Calculated properties

When a wurtzite GaN (11-20) slab model (space group P63mc, 5 cation layers, no substrate) (without adsorbed species) is calculated with r²SCAN+rVV10 (remark: not checked against measurements), the tensile (+) or compressive (−) surface stress along the cell's 5.19 Å axis is -0.74 N/m, the diagonal component of the surface stress tensor perpendicular to the 5.19 Å lattice vector (tension taken as positive) is -0.63 N/m and the magnitude of the shear component of the surface stress along the 5.19 Å axis is 0.00 N/m.